Calculated properties

According to PET-MAD-S 1.6 (machine-learned potential), Ga7Te10 [R32] (-2% biaxial strain in the (0001) plane) has an elastic strain energy of 4.067 meV atom⁻¹ and a mean biaxial stress (tension positive) of -1.051 GPa.

According to CHGNet 0.3.0 (machine-learned potential), SiGe [P2$_{1}$/m, #11] ((001) plane strained biaxially by -2.4%) has an elastic strain energy of 6.116 meV atom⁻¹ and a mean biaxial stress (tension positive) of -2.015 GPa.

According to SevenNet-0 (machine-learned potential), PdPtSi$_{2}$ [Pmn2$_{1}$, #31] (+1.2% strain applied along the [100] axis) has an elastic strain energy of 0.250 meV atom⁻¹ and a σ (uniaxial, tension positive) of 0.410 GPa.

At the MACE-MPA-0 (machine-learned potential) level, TaNb$_{2}$VO$_{8}$ [Pm, #6] (sheared by +4.5% between the [010] and [100] axes) shows an elastic strain energy of 4.905 meV atom⁻¹ and a τ of 2.909 GPa.

At the PBE level, matlockite-type SrFBr (-3% strain applied along the [110] axis) shows an elastic strain energy of 3.082 meV atom⁻¹ and a σ (uniaxial, tension positive) of -1.431 GPa.

At the PET-OMat-S (machine-learned potential) level, RuZrN$_{2}$ [R$\bar{3}$m, #166] (sheared by +3.6% between the [0001] and [1$\bar{1}$00] axes) shows an elastic strain energy of 8.348 meV atom⁻¹ and a τ of 6.896 GPa.

At the MACE-MPA-0 (machine-learned potential) level, VMnNP [Cc, #9] ((001) plane strained biaxially by -0.8%) shows an elastic strain energy of 0.674 meV atom⁻¹ and a mean biaxial stress (tension positive) of -1.166 GPa.

At the PET-OMat-S (machine-learned potential) level, T′-lanthanum cuprate [I4/mmm, #139] (+3.6% uniaxial deformation along [110], cell otherwise fixed) shows an elastic strain energy of 14.99 meV atom⁻¹ and a σ (uniaxial, tension positive) of 8.982 GPa.

According to rSCAN, SnSi$_{5}$ [P3m1, #156] (sheared by +1.2% between the [0001] and [11$\bar{2}$0] axes) has an elastic strain energy of 0.514 meV atom⁻¹ and a τ of 0.616 GPa.

According to PET-MAD-S 1.6 (machine-learned potential), Al$_{2}$InSc$_{2}$N$_{5}$ [R$\bar{3}$m, #166] (+4.5% (0001) biaxial strain, out-of-plane dimension fixed) has an elastic strain energy of 66.91 meV atom⁻¹ and a mean biaxial stress (tension positive) of 20.96 GPa.

According to PET-OMAD-S (machine-learned potential), α-calcium fluoride (-0.75% strain applied along the [110] axis) has an elastic strain energy of 0.220 meV atom⁻¹ and a σ (uniaxial, tension positive) of -0.732 GPa.

At the r2SCAN level, hexagonal diamond (carbon) ((0001) plane strained biaxially by -0.8%) shows an elastic strain energy of 3.283 meV atom⁻¹ and a mean biaxial stress (tension positive) of -11.14 GPa.

At the MACE-MPA-0 (machine-learned potential) level, Sn$_{2}$NiPdAg$_{4}$ [P$\bar{4}$m2, #115] (sheared by +4.5% between the [001] and [110] axes) (remark: doubtful: it relaxed to a cell whose proportions differ from the given one's by over 8%) shows an elastic strain energy of 3.126 meV atom⁻¹ and a τ of 1.226 GPa.

At the PBE level, GaScN$_{2}$ [R$\bar{3}$m, #166] ((0001) plane strained biaxially by -1%) shows an elastic strain energy of 3.439 meV atom⁻¹ and a mean biaxial stress (tension positive) of -5.021 GPa.

At the r2SCAN level, cubic tricesium hexafluoroaluminate [Fm$\bar{3}$m, #225] (-1% strain applied along the [110] axis) shows an elastic strain energy of 0.138 meV atom⁻¹ and a σ (uniaxial, tension positive) of -0.222 GPa.

At the PBEsol level, ReMoO6 [P4/mmm] (+2% uniaxial strain along [100]) (remark: doubtful) shows an elastic strain energy of 9.615 meV atom⁻¹.

At the PBEsol level, InCuAg$_{2}$ [P3m1, #156] ((0001) plane strained biaxially by -1.5%) shows an elastic strain energy of 3.238 meV atom⁻¹ and a mean biaxial stress (tension positive) of -2.063 GPa.

At the PBEsol level, NbTiHfN$_{3}$ [I4mm, #107] (+3% (110) biaxial strain, out-of-plane dimension fixed) (remark: doubtful) shows an elastic strain energy of 37.59 meV atom⁻¹.

According to CHGNet 0.3.0 (machine-learned potential), Ni$_{2}$CoMn [Pmmm, #47] (-3% strain applied along the [001] axis) has an elastic strain energy of 5.379 meV atom⁻¹ and a σ (uniaxial, tension positive) of -5.830 GPa.

According to r2SCAN, SiO2 [P6322] (+1.5% biaxial strain in the (11-20) plane, other dimensions held) has an elastic strain energy of 4.372 meV atom⁻¹ and a mean biaxial stress (tension positive) of 2.884 GPa.

At the PBE level, rhombohedral In5GaAlN7 [R3m] (+1.2% isotropic strain within the (0001) plane) shows an elastic strain energy of 3.408 meV atom⁻¹ and a mean biaxial stress (tension positive) of 3.104 GPa.

At the PBE+D3(BJ) level, WS2 [P63/mmc] (+3% biaxial strain in the (0001) plane) shows an elastic strain energy of 27.89 meV atom⁻¹ and a mean biaxial stress (tension positive) of 8.128 GPa.

According to PBEsol, rutile stannic oxide (-3% uniaxial deformation along [001], cell otherwise fixed) has an elastic strain energy of 15.29 meV atom⁻¹ and a σ (uniaxial, tension positive) of -13.28 GPa.

According to r2SCAN, W$_{3}$Ta$_{2}$CN$_{4}$ [P$\bar{6}$m2, #187] ((11$\bar{2}$0) plane strained biaxially by -2%) (remark: doubtful) has an elastic strain energy of 21.74 meV atom⁻¹.